{"formula": "(1 1 0)-oriented CsPSSe₂ surface", "sg": "Immm", "case": "5.7 Å film", "xc": "HSE06 hybrid DFT", "calculated bandgap energy [eV]": 2.73}
{"formula": "Ga3B2P3Sb2", "sg": "R3m", "case": "(11-20) surface, 5.6 Å film", "xc": "r2SCAN meta-GGA", "calculated bandgap energy [eV]": 0.35}
{"formula": "SrPtSi", "sg": "P4/nmm", "xc": "r2SCAN meta-GGA", "calculated bandgap energy [eV]": 0.00}
{"formula": "(1 0 1)-oriented ordered Sr₀.₅Ca₁.₅Zn surface", "sg": "P4/mmm", "case": "14.3 Å film", "xc": "HSE06 hybrid DFT", "calculated bandgap energy [eV]": 0.00}
{"formula": "Ca₂MnI₆", "sg": "P-31m", "case": "2D form, 2 layers", "xc": "HSEsol", "calculated bandgap energy [eV]": 4.08}
{"formula": "(1 1 0)-oriented PdNiIn₂ surface", "sg": "Fm-3m", "case": "6.8 Å film", "xc": "GGA-PBEsol", "calculated bandgap energy [eV]": 0.00}
{"formula": "(11-20)-oriented W₂Al surface", "sg": "P-3m1", "case": "13.3 Å film", "xc": "MS-PBEl", "calculated bandgap energy [eV]": 0.00}
{"formula": "TaVMo", "case": "thin film exposing the (100) face, about 8 Å thick (on the ordered crystal's own axes), with Cr for the outermost V", "xc": "GGA-PBEsol", "calculated bandgap energy [eV]": 0.00}
{"formula": "ordered TlBr₀.₈I₀.₂", "sg": "C2/m", "xc": "GW (G0W0 from r²SCAN)", "calculated bandgap energy [eV]": 3.48}
{"formula": "ThTlAuSeS₂", "sg": "Cmcm", "xc": "r2SCAN meta-GGA", "calculated bandgap energy [eV]": 1.84}
{"formula": "Hf₈Co₄Cu₃Rh", "sg": "I4/mmm", "xc": "r2SCAN meta-GGA", "calculated bandgap energy [eV]": 0.00}
{"formula": "ordered W₀.₇₅Mo₀.₂₅C", "case": "thin film exposing the (100) face, about 7 Å thick ({11-20} on the underlying hexagonal axes), with Cr for the outermost Mo", "xc": "DFT-LDA", "calculated bandgap energy [eV]": 0.00}
{"formula": "V3B3C", "sg": "Cmcm", "case": "(001) surface, 4.4 Å film", "xc": "HSE06 hybrid DFT", "calculated bandgap energy [eV]": 0.00}
{"formula": "Tl₂PbI₄", "sg": "C2/m", "xc": "r2SCAN meta-GGA", "calculated bandgap energy [eV]": 2.44}
{"formula": "CsCl-type RhIn", "sg": "Pm-3m", "xc": "GGA-PBEsol", "calculated bandgap energy [eV]": 0.00}
{"formula": "(10-11)-oriented RuRh₄ surface", "sg": "R-3m", "case": "6.9 Å film", "xc": "r²SCAN+SOC", "calculated bandgap energy [eV]": 0.00}
{"formula": "(1 1 0)-oriented FeRhPdZn surface", "sg": "F-43m", "case": "8.4 Å film", "xc": "HISS", "calculated bandgap energy [eV]": 0.00}
{"formula": "(10-10)-oriented MgY₂Rh₃ surface", "sg": "P-3m1", "case": "4.0 Å film", "xc": "HISS", "calculated bandgap energy [eV]": 0.00}
{"formula": "PbCd₃SeS₃", "sg": "Cm", "xc": "HSE06 hybrid DFT", "calculated bandgap energy [eV]": 1.99}
{"formula": "WRu₅", "case": "thin film exposing the (10-10) face, about 8 Å thick ({11-20} on the underlying hexagonal axes), with Co for the outermost Ru", "xc": "GGA-PBEsol", "calculated bandgap energy [eV]": 0.00}
{"formula": "Ag₁₀Zn₂AsP", "sg": "I4/mmm", "xc": "HSE06 hybrid DFT", "calculated bandgap energy [eV]": 0.00}
{"formula": "SiSSe", "sg": "P2₁/c", "xc": "HSE12", "calculated bandgap energy [eV]": 4.21}
{"formula": "ScInS₂", "case": "thin film exposing the (11-20) face, about 7 Å thick (on the ordered crystal's own axes), with Se for the outermost S", "xc": "HSEsol", "calculated bandgap energy [eV]": 1.69}
{"formula": "Cd2Sn2P3As", "sg": "C2", "xc": "r²SCAN+rVV10", "calculated bandgap energy [eV]": 0.54}